Al2LuScSe6 (P21/c) by r²SCAN -> E_form -1.3 eV atom⁻¹
Hf2Zr3MoN6 (Cm), -1.5% biaxial strain in the (100) plane by GGA-PBE -> volume 11 A^3/atom
BiInNi3 (P-6m2) by MACE-MPA-0 (machine-learned potential) -> frequency of the lowest Γ-point optical mode (negative values denote imaginary frequencies) 49.77 cm^-1
FePd3 (C2/m) by WC -> mean density of states in a window of roughly ±0.2 eV centred on E_F 0.927 states/eV per atom, average Fermi velocity 3.386 10⁵ m/s, spin polarisation near the Fermi level -59.18 %, maximum spin magnetic moment on a single atom 3.131 μ_B [lab value: FePd3 (AuCu3 type, Pm-3m): ordered moment 2.73 μB (for Fe, literature value, atomic order possibly incomplete)]
MnRhSi (Pnma) by MACE-MPA-0 (machine-learned potential) -> volume 14 A^3/atom
Ti2LaKO6 (Pmm2) by HSE -> calculated bandgap energy 3.4 eV
Hf2S3Se (P3m1) by PBE+D3(BJ) -> conduction-band effective mass 0.60 m_e
Ge2BiSb3Te8, two-dimensional (2D) nanosheet, biaxial strain ε_∥ = +0.75% by GGA-PBE -> total energy per atom referenced to zero strain 0.744 meV per atom, average in-plane stress (tensile positive) 0.753 N/m
cubic SrF2 (Fm-3m), +1.2% biaxial strain in the (110) plane by GGA-PBEsol -> calculated density 4.290 g/cm³, average distance from each atom to its closest neighbor 2.497 Å, shortest bond length from F to its first coordination sphere 2.497 Å, longest F bond length in the first coordination shell 2.521 Å, strain perpendicular to the (110) plane -1.027 % [lab value: unstrained SrF2 (Fm-3m): density 4.24 g/cm³ (theoretical full density)]
Nb6CoCu (Pm-3) by MS2 -> calculated bandgap energy 0.0 eV
Ni, ferromagnetic by GGA-PBE -> length of lattice vector a 3.518 Å, calculated density 8.950 g/cm³, average distance from each atom to its closest neighbor 2.488 Å [lab value: Ni (Fm-3m): density 8.9 g/cm³ (fibre); Ni (fcc, Fm-3m): a = 3.52 Å (298 K)]
Cd2Pb3Se5 (C2/m), -1% (001) biaxial strain by r²SCAN -> calculated lowest direct bandgap 1.377 eV